* nitrogen vacancy (V_N) in the vicinity of the Si3N4/GaN(1-100) interface, d = 1.3 Å from interface 2 into a-Si3N4, local coordination 3 × Si: HSE06 (remark: one site in one model; a metastable level; the defect moves or rebonds away from this site; not converged with the cell's size; this method missed its lab check) E(+2/+1) − E_V, with E_V of amorphous Si3N4 0.86 eV, trap depth below the conduction band of amorphous Si3N4, +2/+1 transition 3.58 eV